{"compound": "TiCo3Al2", "space_group": "P4/mmm", "method": "OFR2", "remark": "doubtful: it includes the strain energy of another functional's geometry", "formation energy [eV/atom]": -0.6}
{"compound": "SSeTeY2", "space_group": "Cm", "method": "rev-vdW-DF2", "formation energy [eV/atom]": -1.8}
{"compound": "Al2O3", "space_group": "Pbcn", "method": "r2SCAN meta-GGA", "formation energy [eV/atom]": -3.3, "measured": "Al2O3 (phase not stated): formation enthalpy = -1676 kJ/mol (298.15 K)"}
{"compound": "GaSe4W", "space_group": "C2/m", "method": "DFT-LDA", "formation energy [eV/atom]": -0.3}